Calculated properties

* H-containing As vacancy near the interface of Al2O3 on an As-terminated In0.5Ga0.5As(001) surface, at a depth of 1.1 Å in In0.5Ga0.5As, measured from interface 1 between its upper As-terminated (001) face and Al2O3: r2SCAN (remark: one site in one model; shallow levels aren't counted) sole stable charge state within the In0.5Ga0.5As band gap 2 e